H diffusion along the (11-22)[1-100] symmetric tilt grain boundary in hcp Ru by DFT (PBEsol) (remark: the same calculation in r2SCAN missed its lab check) => E_m(H_i) along [1-100] 0.71 eV, E_m(H_i) along [11-2-3] 0.56 eV